Simulation summary

crystal & space group & system & theory & remark & result \\
\hline
gas-phase dissociative ionization e⁻ + CoCp(C2Me2)(CO) → CoCp(C2Me2)⁺ + CO + 2 e⁻ & - & C2Me2: 2-butyne & B2GP-PLYP-D3(BJ)//ωB97X-D3(BJ) & not checked against measurements; the double hybrid and the other functionals disagree & 0 K thermochemical threshold energy 8.84 eV \\
In-Zn-O in the amorphous phase (In:Zn at. ratio 1:2) & - & Zn atom (bonded to 5 O; to 4 O without the defect; 2.34 Å from the defect) at interstitial H (charge +1; as a hydroxyl; nearest metals Zn at 2.3 Å, Zn at 2.5 Å, In at 2.7 Å, In at 2.7 Å and In at 2.7 Å) & r2SCAN meta-GGA & not checked against measurements; a learned potential made the glass; without the cell's charged background, about 0.2 eV higher per unit of positive charge; with the core hole its sign may differ & Zn 1s binding energy shift in the initial-state approximation, relative to the Zn mean in the pristine film -0.01 eV; initial-state zinc 1s core-electron binding energy minus that of the same atom without the defect 0.28 eV \\
bare hexagonal La2O3(0001) & - & C atom (in C2H5S; bonded to 2 H, C and S) of reacted EtSH (split into C2H5S (on La) and H (on O)), coverage 0.83 per nm² & r2SCAN on r2SCAN+rVV10 geometries & other products may be lower & C Bader charge (ground state) -0.02 e \\
cobalt & Fm-3m & stretched along [100], otherwise unconstrained & DFT (PBEsol) & - & separation of the neighboring cobalt atoms pulled apart most under tensile loading to 0% strain 2.452 Å; separation of the neighboring cobalt atoms pulled apart most under tensile loading to 1% strain 2.460 Å; separation of the neighboring cobalt atoms pulled apart most under tensile loading to 2.5% strain 2.473 Å; separation of the neighboring cobalt atoms pulled apart most under tensile loading to 5% strain 2.495 Å; separation of the neighboring cobalt atoms pulled apart most under tensile loading to 7.5% strain 2.519 Å; separation of the neighboring cobalt atoms pulled apart most under tensile loading to 10% strain 2.544 Å \\
NH3-assisted H2O2 oxidation of the Si–H bond in SiH2(SiH3)-H in water (Si cluster model) & - & 3 extra explicit H2O, preassociated etchant at 1 mol/L, multistep oxidation & LC-ωPBE-D3(BJ)/SMD//B3LYP-D4 & this method missed its lab check & free energy of the pre-reaction complex with respect to the isolated reactants at 25 °C 27.0 kJ mol⁻¹; G(TS1) − G(separated reactants) for Si–O formation at 25 °C 67.5 kJ mol⁻¹; Gibbs free energy change for forming the intermediate adduct from the separated reactants at 25 °C 62.2 kJ mol⁻¹; G(TS2) − G(separated reactants) at 25 °C (TS2: H–O formation, Si–H and O–O cleavage) 131.8 kJ mol⁻¹; relative free energy of the product complex (PC) at 25 °C, with the sum of the isolated reactants set to zero -391.0 kJ mol⁻¹ \\
zinc oxide & - & As_O, μ_tot(q = +4) = 1 μB, μ_tot(q = +3) = 0 μB & HSE06 hybrid DFT & it has rearranged away from the named sites; one charge is never the lowest (negative U); the same atoms are lower as another defect; an unsure charge correction & total mass-weighted distortion ΔQ (+4/+3) 3.55 amu^½ Å; peak atomic displacement for the +4/+3 charge-state pair 0.23 Å \\
alpha-gallium oxide & - & Mn_Ga, charge state +1, 3 unpaired electrons, free-carrier scattering neglected, defect concentration 1 × 10²⁰ cm⁻³ & PBEsol (partly with r2SCAN force constants) + T-matrix and Boltzmann transport & the same calculation in r2SCAN missed its lab check on dopants that give free carriers; leaves out scattering by the defect's spin or reorientation & average phonon-defect scattering rate at 1.5 THz due to the mass difference only 0.013 ns⁻¹; average phonon-defect scattering rate at 2 THz due to the mass difference only 0.044 ns⁻¹; average phonon-defect scattering rate at 3 THz due to the mass difference only 0.31 ns⁻¹; average phonon-defect scattering rate at 4 THz due to the mass difference only 2.2 ns⁻¹; average phonon-defect scattering rate at 6 THz due to the mass difference only 5.1 ns⁻¹; average phonon-defect scattering rate at 8 THz due to the mass difference only 6.9 ns⁻¹ \\
clean GaN(10-10) & - & C atom (in CH3; bonded to 3 H, and to Ga of the surface; one of 2 alike) of reacted GaMe3 (split into CH3Ga (on Ga and N) and 2 × CH3 (on Ga)), 1.01 nm⁻² coverage & PBEsol ΔSCF on r2SCAN+rVV10 geometries & not checked against measurements; other products may be lower & E_B(C 1s) − E_B(C 1s, C bonded to 3 H and Ga in gas-phase GaMe3) -1.17 eV \\
a free-standing (100) film of 6 cation layers cut from polar orthorhombic (Pca21) HfO2 & - & polar axis c, 1×2 cell, bare, doped with 2 La for Hf and 1 O vacancy per 51 Å² cell, dopants in the outermost cation layer & r2SCAN+rVV10 & not checked against measurements; the doped film is only metastable & average bond-vector distortion on doping, cation layer 1 counted from the dopant side 0.96 Å; average bond-vector distortion on doping, cation layer 2 counted from the dopant side 0.41 Å; average bond-vector distortion on doping, cation layer 3 counted from the dopant side 0.17 Å; average bond-vector distortion on doping, cation layer 4 counted from the dopant side 0.07 Å; average bond-vector distortion on doping, cation layer 5 counted from the dopant side 0.05 Å; average bond-vector distortion on doping, cation layer 6 counted from the dopant side 0.03 Å \\
polar orthorhombic (Pca21) Hf0.5Zr0.5O2 with Be on 3.12% of the cation sites and compensating vacancies on 1.56% of the O sites & - & (001) film, -2% biaxial strain, Zr16Hf15BeO63 SQS cell, homogeneous polarization switching via the tetragonal phase & r2SCAN meta-GGA & not checked against measurements & ΔE_sw (switching barrier) 45.1 meV per formula unit; energy difference between the reversed and initial states at fixed dopant positions 18.1 meV per formula unit; P_s along c (ΔP/2) 49.5 μC cm⁻² \\
bare m-HfO2(001) surface & - & Cl atom (bonded to Hf of the surface) of reacted Cl2 (split into Cl (on Hf) and Cl (on O)), 0.95 nm⁻² coverage & r2SCAN+rVV10 & the surface is metastable, as it has a lower form; other products may be lower & Cl–Hf bond length to the surface 2.38 Å; height along the surface normal, measured from the adsorbate-free slab's topmost heavy atom 0.9 Å \\
Si-Sn bond breaking by HF2⁻(aq) in SiGeSn modeled as a SiH2(OH)-SnH3 cluster & - & 3 additional explicit water molecules, 1 M etchant, associative mechanism & ωB97M-V/C-PCM//B3LYP-D4 & this method missed its lab check & free energy of the pre-reaction complex with respect to the isolated reactants at 25 °C 21.5 kJ mol⁻¹; Gibbs free energy of the first intermediate (adduct) relative to the separated reactants at 25 °C 20.0 kJ mol⁻¹; relative free energy of the bond-cleaved second intermediate bearing a new group on its center (25 °C, sum of isolated reactants set to zero) -13.9 kJ mol⁻¹; TS3 free energy relative to the reactants at infinite separation (Si-F bond-forming step with H transfer, T = 25 °C) 8.8 kJ mol⁻¹; G(Int3) − G(separated reactants) at 25 °C (Int3: bond cleaved, new group on the centre) -8.0 kJ mol⁻¹; Gibbs free energy of INT4 relative to the separated reactants (bond broken, new group on the centre) at 25 °C -27.5 kJ mol⁻¹ \\
shorted metal-ferroelectric-metal structure of Pca2_1 Hf0.5Zr0.5O2(001) with Mo(110) as top and bottom electrodes & - & 8 cation planes thick, ordered alloy, bcc Mo strained to fit the film, abrupt single-domain model, polarization counted from cubic fluorite, with W in place of the metal of the electrode's first plane at its top interface, at the top electrode & PBEsol on r2SCAN+rVV10 geometries & the same calculation in r2SCAN+rVV10 missed its lab check; includes any change in the interface's bonding & Δφ_Bn on switching P from pointing toward the electrode to pointing away from it -0.45 eV \\
B on Ti's site in amorphous Ti38B25N37 & - & mean over sites & PBEsol on r2SCAN geometries & not checked against measurements; a learned potential made the glass; some hops don't start from their lowest state; some hops differ from the host atom's; sites were chosen for an easy hop of the host's atom & vacancy binding energy, E_b, with a neighbouring Ti vacancy (positive if attractive) 0.38 eV; excess activation energy of vacancy-mediated hopping over Ti's own (hop barrier difference less vacancy binding) -0.68 eV \\
bare α-Al2O3(0001) & - & reaction WCl5 → WCl4* + Cl* (dissociative adsorption), in-plane supercell area of 1.37 nm² & r2SCAN+rVV10 & not checked against measurements; includes a rearrangement of the surface & reactant adsorption energy (negative if bound) -3.15 eV \\
N diffusion along the coincidence interface of Ru(0001) with Ta-terminated WC-type TaN(0001) & - & matched at 16:13 surface cells, rotated by 13.9°, TaN strained by 2.2% and 2.2% & RPBE & the same calculation in r2SCAN missed its lab check; an idealized interface & E(substitutional N) − E(most stable N state there) 2.14 eV; E(N_i) − E(most stable N state there) 0.00 eV \\